Computed values

Task: estimate the DFT-r2SCAN result for CaAs$_2$ (space group No. 11) (at a temperature of 300 K).
Answer: frequency below which heat is carried in 100 nm grains (50%) 73 cm-1 and frequency below which heat is carried in 100 nm grains (90%) 166 cm-1

Q: What does r²SCAN+U give for Bi$_2$NiPtO$_6$ (space group No. 146) (at a temperature of 600 K)?
A: The frequency below which heat is carried in 100 nm grains (50%) is 47 cm-1 and the frequency below which heat is carried in 100 nm grains (90%) is 127 cm-1.

Task: estimate the r²SCAN+U result for SrCo(SeO$_4$)$_2$ (space group No. 148) (at a temperature of 300 K).
Answer: frequency below which heat is carried in 100 nm grains (50%) 64 cm-1 and frequency below which heat is carried in 100 nm grains (90%) 246 cm-1

Task: estimate the DFT-r2SCAN result for Cu2BS3 (space group Cc) (at 600 K).
Answer: frequency below which heat is carried in 100 nm grains (50%) 60 cm-1 and frequency below which heat is carried in 100 nm grains (90%) 88 cm-1